Compound	Symmetry	System	Theory	Result
monoclinic hafnium zirconium sulfide (HfZrS4)	P2/m	biaxial ε∥ = +2%, (100) plane	PBE+D3(BJ)	longest Hf–neighbour distance in the first coordination sphere 2.557 Å; (100) out-of-plane strain -0.816 %
Hf2CSi	Pmmn	at 6 GPa	r²SCAN	longest Hf–neighbour distance in the first coordination sphere 2.254 Å; (V − V0)/V0 -3.526 %
Hf3N2O3	Cmcm	at 2 GPa	PBE	longest Hf–neighbour distance in the first coordination sphere 2.307 Å; (V − V0)/V0 -1.062 %
orthorhombic magnesium hafnium oxide (MgHf2O5)	Cmcm	-	PBEsol	longest Hf–neighbour distance in the first coordination sphere 2.224 Å
orthorhombic HfNb7C2N6	Pmm2	15 GPa	PBE	longest Hf–neighbour distance in the first coordination sphere 2.224 Å; (V − V0)/V0 -4.506 %
monoclinic SnHfSiO6	P2	biaxial ε∥ = +1%, (001) plane	PBE	longest Hf–neighbour distance in the first coordination sphere 1.943 Å; (001) out-of-plane strain -1.172 %
monoclinic hafnium niobium nitride (HfNb2N3)	P2/m	15 GPa	r²SCAN	longest Hf–neighbour distance in the first coordination sphere 2.204 Å; (V − V0)/V0 -4.370 %
HfTiSi2	Pmn21	+1% uniaxial strain along [100]	PBEsol	longest Hf–neighbour distance in the first coordination sphere 2.879 Å; ⟨ε⊥⟩ -0.285 %
monoclinic hafnium tungsten oxide (HfWO5)	Pm	under uniaxial strain of +2.4% in the [001] direction	r²SCAN	longest Hf–neighbour distance in the first coordination sphere 2.155 Å; ⟨ε⊥⟩ -0.441 %
Hf2ZrNbO8	Pmm2	+1.2% biaxial strain in the (010) plane	LDA	longest Hf–neighbour distance in the first coordination sphere 2.354 Å; (010) out-of-plane strain -0.907 %
monoclinic hafnium titanium nitride (HfTi3N4)	C2/m	biaxial ε∥ = +1.2%, (100) plane	PBEsol	longest Hf–neighbour distance in the first coordination sphere 2.274 Å; (100) out-of-plane strain -0.856 %
monoclinic MgHfSi2O7	C2	biaxial ε∥ = +2.4%, (010) plane	PBE	longest Hf–neighbour distance in the first coordination sphere 2.177 Å; (010) out-of-plane strain -1.977 %
orthorhombic hafnium zirconium oxide (HfZr3O8)	Amm2	under uniaxial strain of +1% in the [100] direction	PBEsol	longest Hf–neighbour distance in the first coordination sphere 2.069 Å; ⟨ε⊥⟩ -0.336 %
monoclinic hafnium titanium vanadium nitride (HfTi3VN5)	Cm	biaxial ε∥ = +1%, (100) plane	r²SCAN	longest Hf–neighbour distance in the first coordination sphere 2.216 Å; (100) out-of-plane strain -0.665 %
monoclinic niobium hafnium oxide (NbHf3O8)	P2/m	under uniaxial strain of +1% in the [010] direction	r²SCAN	longest Hf–neighbour distance in the first coordination sphere 2.093 Å; ⟨ε⊥⟩ -0.329 %
HfPtSi	Pnma	+2.4% biaxial strain in the (001) plane	PBEsol	longest Hf–neighbour distance in the first coordination sphere 3.501 Å; (001) out-of-plane strain -1.624 %